{"compound": "zinc-blende CdS", "space_group": "F-43m", "system": "+3% uniaxial strain along [110], other dimensions held", "method": "Stillinger-Weber (force field)", "energy relative to the unstrained cell [meV/atom]": 7.980, "uniaxial stress, positive in tension [GPa]": 3.360}